Simulation summary

crystal	space group	method	result
LiTlPo	P4/nmm, no. 129	r²SCAN+rVV10	main component V_zz of the EFG tensor at Po 6.60 ×10²¹ V/m²; quadrupole asymmetry parameter for polonium 0.00
ZnNi2O4	I4_1/amd, no. 141	r²SCAN+U	main component V_zz of the EFG tensor at Zn -1.07 ×10²¹ V/m²; quadrupole asymmetry parameter for zinc 0.00; magnitude of e²qQ/h at the Zn site 3.17 MHz; maximum zinc nuclear quadrupole resonance (NQR) frequency 0.951 MHz; main component V_zz of the EFG tensor at Ni -4.75 ×10²¹ V/m²; quadrupole asymmetry parameter for nickel 0.28
La2Rh4GaSb3	P-4m2	DFT-r2SCAN	main component V_zz of the EFG tensor at La 2.73 ×10²¹ V/m²; quadrupole asymmetry parameter for lanthanum 0.76; magnitude of e²qQ/h at the La site 13.6 MHz; maximum lanthanum nuclear quadrupole resonance (NQR) frequency 2.74 MHz; main component V_zz of the EFG tensor at Ga -4.42 ×10²¹ V/m²; quadrupole asymmetry parameter for gallium 0.00
Sc2MgIr4In	P4/mmm, no. 123	DFT-r2SCAN	main component V_zz of the EFG tensor at Mg 0.03 ×10²¹ V/m²; main component V_zz of the EFG tensor at In 0.69 ×10²¹ V/m²; quadrupole asymmetry parameter for indium 0.00; magnitude of e²qQ/h at the In site 13.0 MHz; maximum indium nuclear quadrupole resonance (NQR) frequency 2.16 MHz
TaRhGa	P63/mmc	DFT-r2SCAN	main component V_zz of the EFG tensor at Ta -6.33 ×10²¹ V/m²; quadrupole asymmetry parameter for tantalum 0.00; magnitude of e²qQ/h at the Ta site 485 MHz; maximum tantalum nuclear quadrupole resonance (NQR) frequency 104 MHz; main component V_zz of the EFG tensor at Rh 5.96 ×10²¹ V/m²; quadrupole asymmetry parameter for rhodium 0.00
(NH4)2MnF6	P6_3mc, no. 186	r²SCAN+U+rVV10	main component V_zz of the EFG tensor at Mn 0.056 ×10²¹ V/m²; quadrupole asymmetry parameter for manganese 0.00; magnitude of e²qQ/h at the Mn site 0.444 MHz; maximum manganese nuclear quadrupole resonance (NQR) frequency 0.133 MHz
KTlCaCl6	P-31c, no. 163	r²SCAN+rVV10	main component V_zz of the EFG tensor at K -0.076 ×10²¹ V/m²; quadrupole asymmetry parameter for potassium 0.00; magnitude of e²qQ/h at the K site 0.111 MHz; maximum potassium nuclear quadrupole resonance (NQR) frequency 0.056 MHz; main component V_zz of the EFG tensor at Tl -0.19 ×10²¹ V/m²; quadrupole asymmetry parameter for thallium 0.00
ordered FeRu2Ga0.5Al0.5	P4/mmm, no. 123	DFT-r2SCAN	main component V_zz of the EFG tensor at Ru 1.09 ×10²¹ V/m²; quadrupole asymmetry parameter for ruthenium 0.78; magnitude of e²qQ/h at the Ru site 12.2 MHz; maximum ruthenium nuclear quadrupole resonance (NQR) frequency 3.33 MHz; main component V_zz of the EFG tensor at Ga 0.35 ×10²¹ V/m²; quadrupole asymmetry parameter for gallium 0.46
MoAl	P4/nmm, no. 129	DFT-r2SCAN	main component V_zz of the EFG tensor at Mo -0.49 ×10²¹ V/m²; quadrupole asymmetry parameter for molybdenum 0.00; magnitude of e²qQ/h at the Mo site 0.263 MHz; maximum molybdenum nuclear quadrupole resonance (NQR) frequency 0.079 MHz; main component V_zz of the EFG tensor at Al -1.83 ×10²¹ V/m²; quadrupole asymmetry parameter for aluminum 0.00
C8H13NO3S	P2_1, no. 4	r²SCAN+rVV10	main component V_zz of the EFG tensor at N -12.1 ×10²¹ V/m²; quadrupole asymmetry parameter for nitrogen 0.22; magnitude of e²qQ/h at the N site 5.96 MHz; maximum nitrogen nuclear quadrupole resonance (NQR) frequency 4.80 MHz; main component V_zz of the EFG tensor at S 5.88 ×10²¹ V/m²; quadrupole asymmetry parameter for sulfur 0.61
TlEuMnS3	P2_1/m, no. 11	DFT-r2SCAN	main component V_zz of the EFG tensor at Tl 5.61 ×10²¹ V/m²; quadrupole asymmetry parameter for thallium 0.14; main component V_zz of the EFG tensor at Eu -3.26 ×10²¹ V/m²; quadrupole asymmetry parameter for europium 0.67; magnitude of e²qQ/h at the Eu site 71.3 MHz; maximum europium nuclear quadrupole resonance (NQR) frequency 19.9 MHz
BaMgIn2Ga	I-4m2	DFT-r2SCAN	main component V_zz of the EFG tensor at Ba 4.58 ×10²¹ V/m²; quadrupole asymmetry parameter for barium 0.00; magnitude of e²qQ/h at the Ba site 26.1 MHz; maximum barium nuclear quadrupole resonance (NQR) frequency 13.1 MHz; main component V_zz of the EFG tensor at Mg -1.41 ×10²¹ V/m²; quadrupole asymmetry parameter for magnesium 0.00
K2SrNiF6	Pmmn, no. 59	r²SCAN+U	main component V_zz of the EFG tensor at K 1.30 ×10²¹ V/m²; quadrupole asymmetry parameter for potassium 0.60; magnitude of e²qQ/h at the K site 1.90 MHz; maximum potassium nuclear quadrupole resonance (NQR) frequency 1.01 MHz; main component V_zz of the EFG tensor at Sr -5.04 ×10²¹ V/m²; quadrupole asymmetry parameter for strontium 0.68
ordered Ba0.5Ca0.5CuAs	P-3m1, no. 164	DFT-r2SCAN	main component V_zz of the EFG tensor at As -5.18 ×10²¹ V/m²; quadrupole asymmetry parameter for arsenic 0.00; magnitude of e²qQ/h at the As site 39.0 MHz; maximum arsenic nuclear quadrupole resonance (NQR) frequency 19.5 MHz
ordered InI0.8Cl0.2	I4, no. 79	r²SCAN+rVV10	main component V_zz of the EFG tensor at I 5.77 ×10²¹ V/m²; quadrupole asymmetry parameter for iodine 0.70; magnitude of e²qQ/h at the I site 95.9 MHz; maximum iodine nuclear quadrupole resonance (NQR) frequency 26.7 MHz; main component V_zz of the EFG tensor at Cl 4.42 ×10²¹ V/m²; quadrupole asymmetry parameter for chlorine 0.00
LaAu3Zn4	P4/mmm, no. 123	DFT-r2SCAN	main component V_zz of the EFG tensor at La 7.54 ×10²¹ V/m²; quadrupole asymmetry parameter for lanthanum 0.00; magnitude of e²qQ/h at the La site 37.5 MHz; maximum lanthanum nuclear quadrupole resonance (NQR) frequency 8.04 MHz; main component V_zz of the EFG tensor at Zn -1.80 ×10²¹ V/m²; quadrupole asymmetry parameter for zinc 1
C12H20AuF6N4Sb	P-1, no. 2	r²SCAN+rVV10	main component V_zz of the EFG tensor at Sb -1.75 ×10²¹ V/m²; quadrupole asymmetry parameter for antimony 0.18; magnitude of e²qQ/h at the Sb site 23.0 MHz; maximum antimony nuclear quadrupole resonance (NQR) frequency 6.86 MHz
Y4P3Te	P63/mmc	DFT-r2SCAN	main component V_zz of the EFG tensor at Te 5.93 ×10²¹ V/m²; quadrupole asymmetry parameter for tellurium 0.00
EuOsRhB2	F222, no. 22	DFT-r2SCAN	main component V_zz of the EFG tensor at Rh 11.4 ×10²¹ V/m²; quadrupole asymmetry parameter for rhodium 0.57
NaTl3W2O8	P-3m1, no. 164	DFT-r2SCAN	main component V_zz of the EFG tensor at Na -0.75 ×10²¹ V/m²; quadrupole asymmetry parameter for sodium 0.00; magnitude of e²qQ/h at the Na site 1.88 MHz; maximum sodium nuclear quadrupole resonance (NQR) frequency 0.941 MHz; main component V_zz of the EFG tensor at W -3.06 ×10²¹ V/m²; quadrupole asymmetry parameter for tungsten 0.00
Li2CrHf2S6	C2/m, no. 12	DFT-r2SCAN	main component V_zz of the EFG tensor at Li 0.01 ×10²¹ V/m²; quadrupole asymmetry parameter for lithium 0.02; magnitude of e²qQ/h at the Li site 0.0099 MHz; maximum lithium nuclear quadrupole resonance (NQR) frequency 0.005 MHz; main component V_zz of the EFG tensor at Cr 6.19 ×10²¹ V/m²; quadrupole asymmetry parameter for chromium 0.31
Cs4AuSb	C2/c, no. 15	DFT-r2SCAN	main component V_zz of the EFG tensor at Sb 6.67 ×10²¹ V/m²; quadrupole asymmetry parameter for antimony 0.53; magnitude of e²qQ/h at the Sb site 87.5 MHz; maximum antimony nuclear quadrupole resonance (NQR) frequency 25.0 MHz
Sr6Ge5N2	Pmmn, no. 59	DFT-r2SCAN	main component V_zz of the EFG tensor at N -2.40 ×10²¹ V/m²; quadrupole asymmetry parameter for nitrogen 0.70; magnitude of e²qQ/h at the N site 1.18 MHz; maximum nitrogen nuclear quadrupole resonance (NQR) frequency 1.10 MHz
K2Ge3Te5	C2/m, no. 12	r²SCAN+rVV10	main component V_zz of the EFG tensor at K -0.84 ×10²¹ V/m²; quadrupole asymmetry parameter for potassium 0.73; magnitude of e²qQ/h at the K site 1.23 MHz; maximum potassium nuclear quadrupole resonance (NQR) frequency 0.667 MHz
U3ZrSb5	P6_3/mcm, no. 193	r²SCAN+rVV10	main component V_zz of the EFG tensor at Zr -7.06 ×10²¹ V/m²; quadrupole asymmetry parameter for zirconium 0.01; magnitude of e²qQ/h at the Zr site 30.0 MHz; maximum zirconium nuclear quadrupole resonance (NQR) frequency 9.01 MHz
ordered Rb1.5Li0.5CdH4	P-3m1, no. 164	DFT-r2SCAN	main component V_zz of the EFG tensor at Li -0.021 ×10²¹ V/m²; quadrupole asymmetry parameter for lithium 0.00; magnitude of e²qQ/h at the Li site 0.021 MHz; maximum lithium nuclear quadrupole resonance (NQR) frequency 0.010 MHz; main component V_zz of the EFG tensor at Cd -8.45 ×10²¹ V/m²; quadrupole asymmetry parameter for cadmium 0.00
LiHgSeI	Pmma	r²SCAN+rVV10	main component V_zz of the EFG tensor at Li -0.072 ×10²¹ V/m²; quadrupole asymmetry parameter for lithium 0.75; magnitude of e²qQ/h at the Li site 0.069 MHz; maximum lithium nuclear quadrupole resonance (NQR) frequency 0.038 MHz; main component V_zz of the EFG tensor at Se -32.6 ×10²¹ V/m²; quadrupole asymmetry parameter for selenium 0.31
Ruddlesden–Popper LiLaTiO4	-	DFT-r2SCAN	main component V_zz of the EFG tensor at Li 0.20 ×10²¹ V/m²; quadrupole asymmetry parameter for lithium 0.00; magnitude of e²qQ/h at the Li site 0.196 MHz; maximum lithium nuclear quadrupole resonance (NQR) frequency 0.098 MHz; main component V_zz of the EFG tensor at La -13.7 ×10²¹ V/m²; quadrupole asymmetry parameter for lanthanum 0.00
NbIr	P2_1/m, no. 11	DFT-r2SCAN	main component V_zz of the EFG tensor at Nb -2.12 ×10²¹ V/m²; quadrupole asymmetry parameter for niobium 0.77; magnitude of e²qQ/h at the Nb site 16.4 MHz; maximum niobium nuclear quadrupole resonance (NQR) frequency 2.60 MHz
HoPtIn	P-62m, no. 189	DFT-r2SCAN	main component V_zz of the EFG tensor at In 3.86 ×10²¹ V/m²; quadrupole asymmetry parameter for indium 0.84; magnitude of e²qQ/h at the In site 72.1 MHz; maximum indium nuclear quadrupole resonance (NQR) frequency 11.3 MHz
InGeTe	R-3m, no. 166	r²SCAN+rVV10	main component V_zz of the EFG tensor at In -12.6 ×10²¹ V/m²; quadrupole asymmetry parameter for indium 0.00; magnitude of e²qQ/h at the In site 236 MHz; maximum indium nuclear quadrupole resonance (NQR) frequency 39.4 MHz; main component V_zz of the EFG tensor at Ge -3.64 ×10²¹ V/m²; quadrupole asymmetry parameter for germanium 0.00
MgGa5O8	F-43m, no. 216	DFT-r2SCAN	main component V_zz of the EFG tensor at Mg 0.00 ×10²¹ V/m²